DFT results

Br₃OY in Cmc2₁, orthorhombic was studied in r²SCAN+rVV10, where its total magnetic moment per atom equals 0.00 μB per atom.
Within r²SCAN+U, Li₂O₃V in C2/m, monoclinic is found to have a calculated band gap of 1.51 eV.
Cd2P2Se6 in R-3 was studied in r²SCAN+rVV10, averaged at 300 K, where its direction-averaged hole mass equals 0.92 m_e.
La₃MgO₁₈Ta₅ in P321, trigonal was studied in DFT (PBEsol), where its crystal density equals 7.53 g/cm^3.
Within Boltzmann equation in r²SCAN, CeLi₈O₆ in R-3, rhombohedral is found to have an average lattice thermal conductivity at 300 K from the Boltzmann transport equation with r2SCAN of 3.17 W/m-K.
Na₆O₅Zr in I4mm, tetragonal was studied in DFT (r2SCAN), where its phonon thermal conductivity κ_ph in the direction where it is highest, from the Boltzmann equation with r2SCAN at 300 K equals 3.72 W/m-K, its phonon mean free path at 50% cumulative lattice thermal conductivity at 300 K (BTE, r2SCAN) equals 20.8 nm, its isotropic average of the lattice thermal conductivity tensor at 300 K without isotopic disorder (phonon Boltzmann equation, r2SCAN meta-GGA) equals 3.72 W/m-K and its four-phonon scattering fraction for heat-carrying modes at 300 K from the Boltzmann transport equation with r2SCAN equals 8 %.
Cs2RbKO4 in Pmm2 (temperature: 300) was studied in PET-OMAD, anharmonic (SCPH) (on a structure that the potential relaxed and DFT didn't), where its lowest static mode wavenumber in the superlattice at 300 K from SCPH using a machine-learned force field equals -17 cm⁻¹, its static frequency of the softest cell-doubling mode at 300 K (SCPH, machine-learned potential) equals -17 cm⁻¹, its static SCPH frequency of the lowest zone-center optical mode (when polar) at 300 K using an MLIP equals 15 cm⁻¹ and its anharmonicity measure σ^A at 300 K (SCPH, MLIP) equals 0.36.
CsCl-type thorium monotelluride (wavelength: 633, thickness: 10) was studied in r²SCAN+rVV10, for the best-conducting or the mean polarisation, where its energy of the first plasmon for the polarisation of highest conductivity or averaged over polarisations equals 15.74 eV.